Computed values

At the HSE06 hybrid DFT level, Ba2LaTaO6 (R-3) (+0.75% uniaxial strain along [1-100]) (remark: doubtful) shows a hole conductivity effective mass (directional harmonic mean) of 1.611 m_e.
At the DFT (PBEsol) level, Li₂Ti₇Nb₆O₃₀ (P3, #143) (-4.5% uniaxial strain along [1-100]) (remark: doubtful: the cell isn't fully relaxed) shows a hole conductivity effective mass (directional harmonic mean) of 2.544 m_e, a ΔE vs. the undeformed cell of 11.62 meV per atom and an axial stress under uniaxial loading (tensile positive) of -7.131 GPa.
According to r2SCAN+D3(BJ), Sr2SeI2 (R-3m) has a hole conductivity effective mass (directional harmonic mean) of 0.719 m_e, a polycrystalline shear modulus in the Voigt-Reuss-Hill approximation of 10.18 GPa, an aggregate Young's modulus Y (VRH) of 25.62 GPa, a single-crystal elastic constant C11 of 42.26 GPa and a single-crystal elastic constant C12 of 10.83 GPa.
According to rev-vdW-DF2, CN₂OSe₂ (P2₁2₁2₁, #19) (at 4 GPa) (remark: doubtful: the cell isn't fully relaxed) has a hole conductivity effective mass (directional harmonic mean) of 1.767 m_e.
According to DFT (PBEsol), vacancy-ordered double perovskite Cs₂TeBr₆ (+0.75% uniaxial strain along [001]) (remark: doubtful) has a hole conductivity effective mass (directional harmonic mean) of 1.471 m_e.
According to r2SCAN meta-GGA, COTe (R3m, #160) (at 0.5 GPa) has a hole conductivity effective mass (directional harmonic mean) of 1.559 m_e.
According to BEEF-vdW, MgCd₅S₆ (C222, #21) has a hole conductivity effective mass (directional harmonic mean) of 0.400 m_e.
According to rSCAN, chalcopyrite MgSiP₂ (+1% uniaxial strain along [100]) has a hole conductivity effective mass (directional harmonic mean) of 0.365 m_e, a median photon energy of the optical transitions of 4.985 eV, a ΔE vs. the undeformed cell of 0.549 meV per atom and an axial stress under uniaxial loading (tensile positive) of 0.824 GPa.
At the r2SCAN meta-GGA level, K₃TaSeTe₃ (Cmc2₁, #36) (Cm order with 39% unlike pairs) shows a hole conductivity effective mass (directional harmonic mean) of 0.779 m_e and an energy relative to the R3m ordering of 1.966 meV per atom.
At the PBEsol+D3(BJ) level, wurtzite CdSe (+2.25% shear strain between [11-20] and [0001]) shows a hole conductivity effective mass (directional harmonic mean) of 0.201 m_e, a ΔE vs. the undeformed cell of 0.432 meV per atom and a shear stress of 0.223 GPa. Experimentally, unstrained CdSe (P63mc) has a hole mass of 0.6 m_e.
According to r2SCAN+D3(BJ), ZnTe (R-3m) has a hole conductivity effective mass (directional harmonic mean) of 0.347 m_e, a polycrystalline shear modulus in the Voigt-Reuss-Hill approximation of 15.77 GPa, an aggregate Young's modulus Y (VRH) of 39.36 GPa, a single-crystal elastic constant C11 of 82.79 GPa and a single-crystal elastic constant C12 of 24.46 GPa. As measured, ZnTe (F-43m) has a shear modulus of 23 GPa (polycrystal, 298 K) and a Young's modulus of 61.3 GPa (bulk sample, nanoindentation). As measured, ZnTe (phase not stated) has a hole mass of 0.6 m_e (directional geometric average mass).
According to r2SCAN+rVV10, C10H6O6 (C2/c) (remark: doubtful) has a hole conductivity effective mass (directional harmonic mean) of 3.415 m_e.
According to rVV10, CFN (Imm2, #44) (remark: doubtful) has a hole conductivity effective mass (directional harmonic mean) of 3.581 m_e.
At the TASK level, GeSeTe (P1, #1) (remark: doubtful) shows a hole conductivity effective mass (directional harmonic mean) of 0.658 m_e.
According to r2SCAN+rVV10, SnZnTe₂ (P6₃mc, #186) has a hole conductivity effective mass (directional harmonic mean) of 0.269 m_e.
According to SCAN, Si2GeO6 (C222) (remark: doubtful) has a hole conductivity effective mass (directional harmonic mean) of 2.995 m_e.
According to rVV10, Nb₂Se₅ (Pmmn, #59) (remark: doubtful: the gap is so narrow that the bands may be inverted) has a hole conductivity effective mass (directional harmonic mean) of 0.728 m_e.
According to rev-vdW-DF2, HfZrS3Se (Cm) has a hole conductivity effective mass (directional harmonic mean) of 0.410 m_e.
At the r2SCAN meta-GGA level, ordered Cd₂Se₀.₅S₀.₅Po (Aem2, #39) (remark: doubtful: the gap is so narrow that the bands may be inverted) shows a hole conductivity effective mass (directional harmonic mean) of 0.481 m_e.
According to DFT (PBEsol), Mg₃Zn₄Te₇ (Cm, #8) has a hole conductivity effective mass (directional harmonic mean) of 0.270 m_e, a polycrystalline shear modulus in the Voigt-Reuss-Hill approximation of 17.10 GPa, an aggregate Young's modulus Y (VRH) of 45.36 GPa, a ν_VRH of 0.326 and a polycrystalline P-wave velocity of 3.705 km/s.
According to WC, α-AgGaO₂ (+1.6% uniaxial strain along [0001]) (remark: doubtful) has a hole conductivity effective mass (directional harmonic mean) of 0.691 m_e.
At the DFT (PBEsol) level, Li₂AgAsI₆ (R3̄, #148) (at 2 GPa) shows a hole conductivity effective mass (directional harmonic mean) of 0.463 m_e.
According to DFT (PBEsol), Rb₂TeCl₄Br₂ (I4/mmm, #139) (+1.6% uniaxial strain along [110]) has a hole conductivity effective mass (directional harmonic mean) of 1.215 m_e, a ΔE vs. the undeformed cell of 0.134 meV per atom and an axial stress under uniaxial loading (tensile positive) of 0.234 GPa.
According to r2SCAN+rVV10, MgZrIrIn (F4̄3m, #216) has a hole conductivity effective mass (directional harmonic mean) of 0.542 m_e.
At the DFT (PBEsol) level, Ba₂Ca₄TiO₈ (I4/mmm, #139) (remark: doubtful) shows a hole conductivity effective mass (directional harmonic mean) of 0.794 m_e.
According to r2SCAN+D3(BJ), C8H9IN2O3 (P-1) (remark: doubtful) has a hole conductivity effective mass (directional harmonic mean) of 3.962 m_e.
At the rev-vdW-DF2 level, gamma-SeO₂ shows a hole conductivity effective mass (directional harmonic mean) of 2.755 m_e.
According to r2SCAN meta-GGA, Pb3CdSnTe5 (R3m) (-0.8% biaxial strain in the (0001) plane) has a hole conductivity effective mass (directional harmonic mean) of 0.194 m_e, a ΔE vs. the undeformed cell of 0.912 meV per atom and a ⟨σ∥⟩ (tension positive) of -0.532 GPa.
At the GLLB-SC level, PbMgS2 (P3m1) shows a hole conductivity effective mass (directional harmonic mean) of 0.724 m_e.
According to OFR2, ordered Ga₀.₁₂₅Al₀.₈₇₅Sb₀.₂₅As₀.₇₅ (Pm, #6) has a hole conductivity effective mass (directional harmonic mean) of 0.231 m_e.
According to rev-vdW-DF2, Mo2Se3Te (P3m1) has a hole conductivity effective mass (directional harmonic mean) of 1.271 m_e.
At the r2SCAN meta-GGA level, NaAlTe₂ (P3̄m1, #164) shows a hole conductivity effective mass (directional harmonic mean) of 0.385 m_e, a polycrystalline shear modulus in the Voigt-Reuss-Hill approximation of 22.27 GPa, an aggregate Young's modulus Y (VRH) of 56.09 GPa, a single-crystal elastic constant C11 of 84.12 GPa and a single-crystal elastic constant C12 of 29.96 GPa.